Computed values

| formula | case | method | remark | result |
|---|---|---|---|---|
| the transition state in the aqueous cleavage of the Zn-O bond of Zn(OH)(H2O)2-OSn(OH)3 (a cluster model of an oxide of In, Ga, Zn or Sn, such as IGZO or ITO) by OH⁻ | 3 further explicit waters, etchant at 1 mol/L, hydrolysis; at this point: Zn-O forms and Zn-O breaks | ωB97M-V/SMD//B3LYP-D4 | - | Wiberg bond order (WBO) of the zinc–oxygen bond to the leaving group 0.04; q_IAO(central Zn) 1.55 e; IAO-derived partial atomic charge on the O being displaced -0.93 e; Zn-O Wiberg bond order (forming bond) 0.10 |
| β-Si₃N₄(0001) slab with 6.0 F and 6.0 NH per nm² on its surface | C atom (in C11H13Hf; bonded to H, 2 C and Hf; one of 10 alike) of reacted HfCp2Me2 (split into C11H13FHf (with F from the slab, with no bond to the surface) and CH3 (on Si)), θ = 0.67 nm⁻² | r2SCAN ΔSCF on r2SCAN+rVV10 geometries | not checked against measurements; other products may be lower | core-level C 1s binding-energy shift (relative to C bonded to H, 2 C and Hf in gaseous HfCp2Me2) -0.14 eV; initial-state part of the C 1s shift (relative to C bonded to H, 2 C and Hf in gaseous HfCp2Me2) 0.59 eV; final-state (screening) part of the C 1s shift (relative to C bonded to H, 2 C and Hf in gaseous HfCp2Me2) -0.73 eV |